First-principles data

compound & space group & case & functional & electron affinity [eV] \\
\hline
MnRb$_3$H$_5$ & I4/mcm, #140 & (100) surface plane, outermost layer Rb, subsurface 2 H, from the bulk band edges & r²SCAN & 0.69 \\